First-principles data

Compound & Case & Theory & Remark & d(Hf–S) of the reacting pair at the TS [Å] & d(Hf–N) of the reacting pair at the TS [Å] & d(N–Cu) of the reacting pair at the TS [Å] \\
\hline
bare Cu(111) surface & reaction [C4H9S]* + HfCp(NMe2)3 → NMe2* + [C4H9S]Hf(C5H5)(NMe2)2* (HfCp(NMe2)3 = (cyclopentadienyl)tris(dimethylamido)hafnium) at a full inhibitor layer of diethyl sulfide (bound by Et2S → C4H9S* + ½ H2; 2.7 per nm²), less one molecule per cell,, surface cell area 1.48 nm² & r2SCAN+rVV10 & an unconfirmed saddle & 2.71 & 3.70 & 1.96 \\